Calculated properties

At the DFT-r2SCAN level, Cu22OTe16 (space group Cm) shows a calculated bandgap energy of 0.00 eV.